First-principles data

[r²SCAN+SOC] RaAs3 in C2/m, La substituting for Ra, 1 in 8 (remark: doubtful: it includes the strain energy of another functional's geometry): substitutional energy = 0.03 eV
[hybrid DFT (HSE06)] BeAg2SnS4 in I-4, V substituting for Sn, 1 in 4: calculated highest occupied to lowest unoccupied eigenvalue gap = 1.318 eV, net μ_spin per cell = 1 μ_B, highest spin moment of any atom = 1.147 μ_B
[PBEsol+DMFT] V2WMoTe8 in Pmm2: largest long-lived d-shell local moment in the paramagnetic state = 0.736 μ_B, maximum short-time (τ = 0) d-shell moment = 2.033 μ_B
[DFT (r2SCAN)] Zr₄GeC₂S in P6̄m2, hexagonal, (112̄0)-oriented surface, 6.7 Å thick film: average nearest-neighbor distance = 2.288 Å, z_max − z_min of the slab's atomic positions = 5.564 Å, separation of the closest pair of atoms = 2.160 Å